Computed values

Q: What does DFT-PBEsol give for orthorhombic ordered Si0.5Ge0.5 (space group Pmma)?
A: The average volume per atom is 21 Å³/atom.

Task: estimate the DFT-PBE result for tetragonal Au2Sc (space group I4/mmm).
Answer: average volume per atom 19 Å³/atom